polar orthorhombic (Pca21) Hf0.5Zr0.5O2 with Ga on 3.12% of the cation sites and P on 3.12% of the cation sites, 0 GPa, Hf15Zr15GaPO64 quasirandom supercell, single configuration, single domain, 1-axis on the long axis, 3-axis on the polarization vector as defined from cubic fluorite by r²SCAN+rVV10 → clamped-ion piezoelectric constant e33 0.57 C m⁻², piezoelectric tensor component e33, internal-displacement contribution -2.11 C m⁻², clamped-ion elastic stiffness C33 439 GPa
Sc,H-codoped polar orthorhombic HfO2 (Pca2₁) with Sc on 6.25% of cation sites and H on 3.12% of anion sites, 0 GPa, Hf30Sc2O62H2 quasirandom supercell, single configuration, single domain, 1-axis on the long axis, 3-axis on the polarization vector as defined from cubic fluorite by r²SCAN+rVV10 → clamped-ion piezoelectric constant e33 0.60 C m⁻², piezoelectric tensor component e33, internal-displacement contribution -1.85 C m⁻², clamped-ion elastic stiffness C33 445 GPa
Hf0.75Zr0.25O2:Mg (Pca2₁, 6.25% cation-site substitution, 3.12% of O sites vacant for charge balance), 0 GPa, Hf23Zr7Mg2O62 quasirandom supercell, single configuration, single domain, 1-axis on the long axis, 3-axis on the polarization vector as defined from cubic fluorite by r²SCAN+rVV10 → clamped-ion piezoelectric constant e33 0.53 C m⁻², piezoelectric tensor component e33, internal-displacement contribution -1.38 C m⁻², clamped-ion elastic stiffness C33 444 GPa